{"formula": "InGaZnO₄ (amorphous, low density, 5.24 g/cm³)", "case": "Zn atom (bonded to 4 O at 1.95 to 2.18 Å), quenched sample no. 4, free of defects", "xc": "HSE06 on r2SCAN geometries", "remark": "such values missed their lab check; a learned potential made the glass", "QCC C_Q for Zn-67 [MHz]": 25.2}
{"formula": "amorphous In-Ga-Zn oxide (In:Ga:Zn = 1:2:1)", "case": "Zn atom (bonded to 4 O; 3.62 Å from the defect) at an O vacancy (charge +2; the missing O was bonded to 3 Ga; nearest metals Ga at 2.5 Å, Ga at 2.6 Å, Ga at 2.8 Å, Zn at 3.5 Å and Ga at 3.6 Å)", "xc": "r²SCAN", "remark": "such values missed their lab check; a learned potential made the glass; includes a lasting rearrangement of the glass", "QCC C_Q for Zn-67 [MHz]": 10.7, "asymmetry parameter of the nuclear quadrupole interaction": 0.77}
{"formula": "amorphous multicomponent oxide with In, Ga and Zn cations in a mole ratio of 1:1:4", "case": "Zn atom (bonded to 5 O at 1.96 to 2.44 Å), quenched sample no. 2, free of defects", "xc": "HSE06 on r2SCAN geometries", "remark": "such values missed their lab check; a learned potential made the glass", "QCC C_Q for Zn-67 [MHz]": 25.5}
{"formula": "a-Ga-Zn-O (cation ratio Ga:Zn = 1:2)", "case": "Zn atom (bonded to 3 O and 1 H; to 4 O without the defect; 1.76 Å from the defect) at an O vacancy holding one H (charge -1; as H on metal; the missing O was bonded to 1 Ga and 3 Zn; nearest metals Zn at 1.5 Å, Zn at 1.6 Å, Zn at 1.8 Å, Zn at 2.0 Å and Zn at 3.3 Å)", "xc": "LAK on r2SCAN geometries", "remark": "such values missed their lab check; a learned potential made the glass; metals trap two of the electrons, and in HSE06 such forms are almost never as stable as charge +1", "QCC C_Q for Zn-67 [MHz]": -24.0}